compound  symmetry  case  method  surface energy γ [J m-2]
TiAgCuAl  P4mm  (110) surface, 6.0 Å film  EAM (force field)  1.22